Simulation summary

Calculations on interstitial P in orthorhombic Sb2Se3 (Pnma) with r2SCAN+rVV10 yield a Bader charge of the P atom (defect charge +3) of 0.23 e and a Bader charge of the P atom (defect charge -1) of -0.38 e. With r2SCAN meta-GGA, we obtain for Zn-site P ($\mathrm{P_{Zn}}$) in Zn$_7$MgSe$_8$ (F$\bar{4}$3m) (ordered alloy, 24g site, 4 Se neighbours at a mean 2.46 Å) a Bader charge of the P atom (defect charge +3) of 0.54 e, a Bader charge of the P atom (defect charge +2) of 0.48 e, a Bader charge of the P atom (defect charge +1) of 0.48 e, a Bader charge of the P atom (defect charge 0) of 0.30 e and a Bader charge of the P atom (defect charge -1) of 0.06 e. With r2SCAN meta-GGA, we obtain for interstitial P in 4H-SiC (P63mc) (remark: the guest may have taken a host atom's site) a Bader charge of the P atom (defect charge +5) of 2.48 e.